DFT (r2SCAN) run on TiNbWAl (space group P4mm), at 7.5 GPa finished: calculated Eg = 0.00 eV